Simulation summary

AgMgGaSe3 (space group C2221) (wavelength: 520) was studied in HSE06 with independent particles, where its ion-clamped IPA dielectric constant computed on HSE06 bands equals 5.66.